DFT results

Q: What does G0W0 with spin-orbit coupling give for PbMg15Te16 (P-4m2)?
A: The theoretical electronic band gap is 2.29 eV.

Q: What does r²SCAN give for ScHf4N5 (R-3m)?
A: The average volume per atom is 11.5 Å3/atom.

Q: What does r²SCAN give for Na₂NbSi₄O₁₁ (No. 87)?
A: The average volume per atom is 13.1 Å3/atom.

Q: What does r2SCAN+rVV10 give for the (010) face of BeZrTe (No. 63)?
A: The vacuum work function is 4.16 eV.

Task: estimate the r²SCAN result for CsCu₆O₈ (No. 65).
Answer: magnetic moment per atom 0.00 μ_B/atom

Task: estimate the HSE result for GdSiO₃ (No. 14).
Answer: theoretical electronic band gap 5.09 eV

Q: What does r2SCAN+rVV10 give for MgHgSeS (No. 160)?
A: The enthalpy of formation is -0.88 eV atom⁻¹.

Q: What does r2SCAN+U give for La₂CoHfO₆ (No. 14)?
A: The average volume per atom is 13.3 Å3/atom.